RuAl (space group Pm-3m), neutral Al vacancy, rich limits set by the pure elements or spontaneous vacancies, ignoring other compounds; PBEsol on r²SCAN geometries (remark: not checked against measurements; the vacancy wasn't relaxed in its final electronic state; the vacancy reconstructs); E_f (Ru-rich) 2.54 eV; E_f (Al-rich) 3.79 eV
N₂_i molecule in a-In-Ga-Zn-O at an In:Ga:Zn atomic ratio of 2:1:1, cavity-adjacent position occupied in the 0 charge state by molecular N₂, both N atoms uncoordinated by metal, εF at the CBM, chemical potential taken from N₂ gas; DD-PBE0 (remark: a learned potential made the glass; not checked against measurements; without dispersion; one site in one model); formation energy in charge state 0 1.36 eV
Ti(C₆H₆) adsorbed on the N/Ti-terminated TiN(100) surface; RPBE//rev-vdW-DF2 (remark: the same calculation in rev-vdW-DF2 missed its lab check); ΔEf (vs. Ti(s), CH₄(g), H₂(g)) 7.86 eV
Ta adatom on the Si-terminated (101̄2) surface of TaSi₂; optB88-vdW//rev-vdW-DF2 (remark: the same calculation in rev-vdW-DF2 missed its lab check); formation energy referenced to solid Ta 0.95 eV